Calculated properties

formula  case  method  remark  E_form per adsorbate (mean, 17.2 nm⁻², reference states NH3(g), H2(g)) [eV]
NH overlayer on C54 TiSi2(131) (mixed Si/Ti termination, a < b < c)  supercell area of 1.11 nm²  optB88-vdW//rev-vdW-DF2  not checked against measurements; the surface itself rearranges; at best metastable in rev-vdW-DF2; a forced packing, past saturation  -0.35